Ni3PtCu12 [Im-3m] by EAM (force field) → K_0 134 GPa